[r2SCAN+rVV10] Pt_6/ML-MoS2 (ML = monolayer), lowest-energy non-flat-lying structure: smallest Pt-Pt separation within the cluster = 2.50 angstrom, nearest-neighbor distance to a surface S atom = 2.16 angstrom, cluster charge by Bader (QTAIM) partitioning = 0.02 e, cluster-projected net spin moment, Hirshfeld scheme = 1.9 Bohr magnetons, cluster adhesion energy referenced to the unrelaxed gas-phase cluster in its supported shape (positive means bound) = 6.18 eV
[r2SCAN + Landauer transport] Mn substituting for Mo at the (112)[1-10] symmetric tilt grain boundary in C11b MoSi2, 2.44 solute atoms per nm² (remark: this method missed its lab check on pure metals' clean boundaries; what a magnetic solute adds depends strongly on the functional; the functionals differ on the solute's moment; may not be converged; sensitive to the cell, as the crystal has few channels): specific resistance for spin-up electrons = 74.4 fΩ m², spin-down specific resistance = 31.9 fΩ m²
[LAK on r2SCAN geometries] amorphous InGaZnO4 (cooled at 270 K/ps), H atom (neighbours Ga at 1.79 Å (which has 5 O), In at 1.97 Å (5 O); nearest O at 2.45 and 2.56 Å) at an O vacancy holding one H (charge 0; as H on metal; the missing O was bonded to 2 In and 1 Ga; nearest metals In at 2.0 Å, Zn at 2.2 Å, Zn at 2.6 Å, Zn at 2.7 Å and Ga at 2.9 Å) (remark: not checked against measurements; a learned potential made the glass; it may ionize in a larger cell): isotropic part of the ¹H hyperfine tensor = 26.8 MHz, ¹H HFCC (smallest-magnitude principal component) = 25.0 MHz, intermediate-magnitude principal value of the ¹H hyperfine tensor = 26.1 MHz, strongest principal hyperfine coupling to the hydrogen-1 nucleus = 29.3 MHz
[optB88-vdW//rev-vdW-DF2] *C2H5 → *C2H4 + *H over Ru(0001) (remark: the same calculation in rev-vdW-DF2 missed its lab check): activation energy (Ea) relative to the adsorbed reactant state = 0.33 eV
[PBE0-D3(BJ)] gas-phase reaction Sn(iBu)4 → SnH(iBu)3 + Me2C=CH2: imaginary frequency of the transition state (absolute value) = 762 cm^-1, RTS(C-H) for bond breaking = 1.819 angstrom, RTS(Sn-C) for bond breaking = 2.461 angstrom, TS Sn-H bond distance (bond being made) = 1.947 angstrom
[RPBE + defect scattering theory] Al3Sc in Pm-3m, interstitial Al (remark: not checked against measurements): residual resistivity increase per at.% of defects, dilute limit = 10.1 μΩ cm per at.%
[DD-RSH-CAM] 4H-SiC, point defect Na_Si, at the 2a Wyckoff position with 4 C nearest neighbours, average distance 1.88 Å: minimum Na–C interatomic distance in charge state +1 = 2.22 angstrom, Na dopant offset from the lattice site at q = +1 = 0.04 angstrom, minimum Na–C interatomic distance in charge state 0 = 2.20 angstrom, Na dopant offset from the lattice site at q = 0 = 0.06 angstrom, minimum Na–C interatomic distance in charge state -1 = 2.18 angstrom, Na dopant offset from the lattice site at q = -1 = 0.09 angstrom
[ωB97M-V//ωB97X-D3(BJ)] gaseous Fe(C6H6)⁺, cation of: (benzene)iron (remark: a structure keeps a stray imaginary mode): 2S+1 (ground state) = 4
[r2SCAN+rVV10] monoclinic Hf0.5Zr0.5O2, space group P21/c, with Ga on 6.25% and Ta on 6.25% of cation sites, zero stress, one Hf14Zr14Ga2Ta2O64 special quasirandom structure (SQS) (remark: not checked against measurements): orientationally averaged ε∞ = 4.76
[r2SCAN-D4/SMD//B3LYP-D4] Si(OSiH3)2(OH)-NHSiH3 + OH⁻ reaction in water (Si–N cleavage, silicon oxynitride cluster model), 3 added explicit waters, c(etchant) = 1 mol/L, along the associative path (remark: this method missed its lab check; ωB97M-V's Si-N barriers are far below those from measured etch rates): Gibbs energy of activation at 25 °C taken as the largest increase from the reactants or any preceding minimum = 44.2 kJ mol⁻¹, log10(k_Eyring/s⁻¹) per bond at 25 °C with 1 mol/L etchant = 5.1
[detailed balance with unit sticking on r2SCAN+rVV10//rev-vdW-DF2] HN(CH3)2 adsorbed on NiAl(110) exposing both Al and Ni atoms (remark: the same calculation in rev-vdW-DF2 missed its lab check on binding energies): log₁₀ of the desorption rate coefficient in s⁻¹ at 200 °C = 5.0, log₁₀ of the desorption rate coefficient in s⁻¹ at 300 °C = 7.0, log₁₀ of the desorption rate coefficient in s⁻¹ at 400 °C = 8.4
[r2SCAN-D4//ωB97X-D3(BJ)] prereaction complex for HN(CH3)2(g) + Si(OCH3)(OSiH3)3(g) → Si(OH)(OSiH3)3(g) + N(CH3)3(g), singlet; second reactant: a molecular model of a methoxy group; surface modeled: silica (remark: not checked against measurements): H − H(separated reactants) at 298 K = -26.1 kJ mol⁻¹
[transition-state theory on r2SCAN+rVV10] clean (111) facet of Cu, reaction HfCp(NMe2)3 → C11H22HfN3* + H* (by C-H scission; HfCp(NMe2)3 = (cyclopentadienyl)tris(dimethylamido)hafnium) at a full inhibitor layer of ethanethiol (bound by EtSH → C2H5S* + ½ H2; 6.1 per nm²), less one molecule per cell,, 1.48 nm² supercell, gas pressure 10 Pa (remark: not checked against measurements; a product has no bond to the surface, and might desorb; assumes that the H is carried off; the inhibitors move aside, over an unknown barrier; with estimated vibrations): log10 of net reaction events per site per second at 150 °C, disregarding competing reactions = -11.5, log10 of net reaction events per site per second at 250 °C, disregarding competing reactions = -9.8, log10 of net reaction events per site per second at 350 °C, disregarding competing reactions = -8.6
[PBE0-D3(BJ)] gaseous Bi(SiMe3)3: total dipole moment = 0.95 D, HOMO energy, E_HOMO = -5.99 eV, calculated HOMO-LUMO energy gap = 5.61 eV, E_ZPE = 879.0 kJ mol⁻¹, standard entropy S° at 298 K = 698 J/(mol K), harmonic wavenumber of the strongest infrared band = 840 cm^-1
[TASK] C vacancy near the interface of SiO2 on 4H-SiC(11-20), 0.8 Å into the 4H-SiC from interface 2, at a site bonded to 1 O + 3 Si (remark: one site in one model; the defect moves or rebonds away from this site; includes a wider rearrangement of the stack; the same calculation in HSE06 missed its lab check): disproportionation energy U_eff for 2 D^q → D^(q+1) + D^(q−1), q = +1 = -0.12 eV, disproportionation energy U_eff for 2 D^q → D^(q+1) + D^(q−1), q = 0 = 1.80 eV, disproportionation energy U_eff for 2 D^q → D^(q+1) + D^(q−1), q = -1 = -0.18 eV
[HISS + transition-state theory with r2SCAN prefactors] V_O filled by one H in amorphous In-Ga-O, In:Ga = 1:1, averaged across sites (remark: a learned potential made the glass; not checked against measurements; in r2SCAN it would probably ionise first at some sites): lg(k/s⁻¹) for the lowest-barrier H jump from metal to metal at 100 °C in charge state +1 = -9.6, lg(k/s⁻¹) for the lowest-barrier H jump from metal to metal at 250 °C in charge state +1 = -3.0, lg(k/s⁻¹) for the lowest-barrier H jump from metal to metal at 400 °C in charge state +1 = 0.0
[r2SCAN+rVV10] Pca2₁ ZrO2 with 3.12% Nb on cation sites and 1.56% N on anion sites, σ = 0, Zr31NbO63N SQS (one configuration), monodomain, direction 1 = longest axis, direction 3 = +P defined from the fluorite structure (remark: not checked against measurements): elastic stiffness constant C44 = 87 GPa, elastic stiffness constant C55 = 89 GPa, elastic stiffness constant C66 = 125 GPa
[r2SCAN on r2SCAN+rVV10 geometries] surface-hydroxylated (0001) α-Al2O3 (areal density of bridging OH = 15.3 nm⁻²), surface O atom (bonded to H and 2 Al, and to Al of the adsorbate; donating 2 H bonds to O; level with the adsorbate-free surface's top heavy atom; one of 2 alike) beside the adsorbed product of the step O-AlMe(OiPr)* + H2O → O-Al(OH)(OiPr)* + CH4 (earlier: AlMe2(OiPr) monomer binds at O-H and loses Me as CH4), θ = 0.73 nm⁻² (remark: the product may have lower forms): net Bader charge of the oxygen atom in the ground state = -1.53 e, Bader charge on core-ionised O, counting the hole's positive charge = -1.10 e, max–min spread in initial-state O 1s chemical shifts among like atoms = 0.33 eV
[DFT-LDA] La-doped polar orthorhombic ZrO2 (Pca2₁) with La on 6.25% of cation sites and charge-compensating vacancies on 1.56% of O sites, zero stress, one Zr30La2O63 special quasirandom structure (SQS): mean strain-clamped static permittivity, electronic plus ionic = 25.8, static dielectric constant for E ∥ a (long axis), clamped cell = 22.0, static dielectric constant along b at fixed strain = 27.1, clamped static relative permittivity along the polar axis c = 28.2
[r2SCAN meta-GGA] O vacancy close to the Si(110)/SiO2 interface, 0.2 Å into the amorphous SiO2 from interface 1, site bonded to 2 Si, EF at the VBM of Si, vs. O2 molecules (remark: one site in one model; not converged with the cell's size; not checked against measurements): defect formation energy in charge state +2 = 6.48 eV
[transition-state theory on ωB97M-V//r2SCAN+rVV10] amorphous SiO2 film surface with an areal OH density of 4.1/nm², H2 adsorbed on a full inhibitor layer of benzotriazole (bound by benzotriazole + OH* → C6H4N3* + H2O; 2.1 per nm²), 1.45 nm² supercell, gas pressure 10 Pa (remark: r2SCAN+rVV10 missed its lab check on layers' densities and losses; one patch of a glass that a learned potential made; the slab has a lower form): log10 θeq of the intact molecule at 250 °C, neglecting reactions = -6.9
[r2SCAN ΔSCF] c-In2O3, W_In–N_O, charge +2, on the In site with 6 O at 2.13 to 2.23 Å, atom: N with 1 W at 1.80 Å and 3 In at 2.32 to 2.39 Å, part of the defect (remark: such values missed their lab check): N 1s BE shift referenced to the nitrogen-on-oxygen defect with charge -1 = 2.38 eV, N 1s BE shift due to initial-state effects, relative to the N-on-O defect at q = -1 = 2.23 eV, final-state contribution to the N 1s core-level shift relative to N on the O site in charge state -1 = 0.15 eV
[HSE06 on r2SCAN geometries] amorphous In-Ga-Zn oxide (In:Ga:Zn = 2:2:1), Ga atom (bonded to 4 O at 1.81 to 1.91 Å) (the lower in coupling of 2 such), defect-free, quenched sample 8 (remark: such values missed their lab check; a learned potential made the glass): ⁷¹Ga quadrupole coupling C_Q (eQV_zz/h) = -23.9 MHz
[PBEsol + Landauer transport] fcc Rh(111)/S/fcc Rh(111) junction with 3.6 S atoms per nm², layers listed bottom to top, parallel close-packed rows, the two electrodes aligned (remark: the same calculation in r2SCAN missed its lab check on sharp joins of pure metals; an idealized interface): resistance-area product = 0.298 fΩ m², ⟨R⟩, average electron reflection probability = 39.2 %, G/A (Landauer) = 1.317 ×10¹⁵ S/m²
[harmonic transition-state theory on RPBE//rev-vdW-DF2] reaction MoCp(CO)2(NO)* → MoCp(CO)(NO)* + CO* on Mo(110) precovered with 1.1 (Cp) per nm², in-plane cell area 1.75 nm² (remark: it may split as it lands; the barrier may be too high, as the path starts above the reactants' lowest state; may be too fast, as any rise to the separated fragments isn't counted): log10(k1/s⁻¹), forward step, T = 200 °C = 7.4, log10(k1/s⁻¹), forward step, T = 300 °C = 8.4, log10(k1/s⁻¹), forward step, T = 400 °C = 9.1
[r2SCAN+rVV10//rev-vdW-DF2] the reaction TaBr2* → TaBr* + Br* on Si-terminated TaSi2(10-12) (remark: the same calculation in rev-vdW-DF2 missed its lab check): activation energy (Ea) relative to the adsorbed reactant state = 0.30 eV
[transition-state theory on optB88-vdW//r2SCAN+rVV10] bare W(110), reaction AlMe3 → C3H8Al* + H* (by C-H scission; AlMe3 = trimethylaluminium) at a full inhibitor layer of butanethiol (bound by BuSH → C4H9* + S* + ½ H2; 2.7 per nm²), 1.48 nm² cell, gas at 10 Pa (remark: not checked against measurements; the inhibitors move aside, over an unknown barrier; with estimated vibrations): Arrhenius activation energy at 250 °C, relative to the adsorbed state = 1.37 eV, log10 k_fwd (k_fwd in s⁻¹, adsorbed reactant) at 250 °C = -0.1, log10 of the reactive sticking probability at 250 °C = -9.4
[r2SCAN meta-GGA] As dangling bond (backed by two Ga and one As) near the interface of Al2O3 on As-terminated GaAs(001), 1.6 Å into the GaAs from interface 2, the lower As-terminated (001) face of GaAs against Al2O3, total charge 0, reaction: As-H → bare As + H in a nearby bond (remark: one path at one site in one model; a route with other bond changes is lower; the bonds that change differ from those named; only H's modes are counted; not checked against measurements): forward-barrier shift from zero-point motion with hydrogen = -0.090 eV, zero-point energy correction to the forward activation energy, with deuterium = -0.064 eV, zero-point vibrational energy correction to the reverse activation barrier, ordinary hydrogen (¹H) = -0.099 eV, ZPVE correction to the reverse reaction barrier with D = -0.070 eV, zero-point vibrational energy (ZPVE) correction to the energy of reaction, with H = 0.009 eV, ΔE_ZPE (reaction, D) = 0.006 eV
[scalar-relativistic r2SCAN] single gas-phase pair of neutral Li and Ni atoms, b = 0 trajectory on the lowest electronic state found, as a function of relative translational energy (remark: not checked against measurements): apsis of the collision at 1 eV = 1.452 angstrom, apsis of the collision at 3 eV = 1.286 angstrom, apsis of the collision at 10 eV = 1.027 angstrom, apsis of the collision at 30 eV = 0.821 angstrom, apsis of the collision at 100 eV = 0.605 angstrom, apsis of the collision at 300 eV = 0.4174 angstrom
[r2SCAN+rVV10] monoclinic (P21/c) Hf0.5Zr0.5O2 with Ti on 6.25% of the cation sites, clamped to the polar phase's (111) plane at -2% biaxial strain, in its own lowest orientation, one quasi-random Hf15Zr15Ti2O64 cell (remark: the monoclinic phase is strongly distorted): ECN of Ti = 5.2, average length of bonds to Ti = 1.953 angstrom, ECN of Hf = 6.4, average length of bonds to Hf = 2.110 angstrom, ECN of Zr = 6.3, average length of bonds to Zr = 2.117 angstrom
[optB88-vdW//r2SCAN+rVV10] silicon (100) surface, 2×1 dimer reconstruction, with one chlorine atom on each dimer atom, reaction Cl* + B2H6 → H* + B2H5Cl, A = 1.18 nm² per cell (remark: r2SCAN+rVV10 missed its lab check on barriers): activation barrier relative to the adsorbed state = 1.86 eV, ΔETS (vs. separated reactants) = 1.61 eV
[r2SCAN+rVV10] initially bare monoclinic HfO2(-111), after adsorbing 10.7 HF per nm², 1.31 nm² cell (remark: a rebuilt layer, which a real surface needn't reach; from a provisional projection): ICOHP(H-O), mean for added H bonded to 1 O = -9.04 eV, ICOBI_avg (H–O) for added H with 1 H–O bonds = 0.72